First-principles data

crystal  functional  GB resistance-area product (RA) [fΩ m²]
Cu Σ7(123) GB with O substituted at the loose site and a vacancy at the tight site  LDA (CP2K, on a learned potential's structure, mesh ang: 28, transmission mesh ang: 130)  0.715